Simulation summary

The etch step *Ti + *OH + HCl(g) → *Ti-Cl + H2O(g) (HCl turning OH into H2O) on TiN(111), with a full layer of O in the places of the next N, and H on one O in three (cell area 0.93 nm²) was studied in r2SCAN+rVV10 (remark: a structure isn't fully relaxed), where its titanium-chlorine distance in the transition-state geometry, for the bond that forms equals 2.41 Å, its oxygen-hydrogen distance in the transition-state geometry, for the bond that forms equals 0.98 Å, its chlorine-hydrogen distance in the transition-state geometry, for the bond that breaks equals 2.75 Å, its O–Ti separation at the saddle point (shortest of 3 bonds broken in the reaction) equals 2.33 Å, its O–Ti separation at the saddle point (longest of 3 bonds broken in the reaction) equals 2.75 Å and its lower bound on the magnitude of the transition-state imaginary frequency equals 89 cm^-1.